First-principles data

Compound & Method & Remark & Δ$_{r}$E for separately adsorbed species [eV] \\
\hline
elementary step SiClI* → SiCl* + I* at the Co/Si-terminated (100) surface of CoSi & r2SCAN+rVV10//rev-vdW-DF2 & not checked against measurements; the slab's lower magnetic state isn't used & 0.09 \\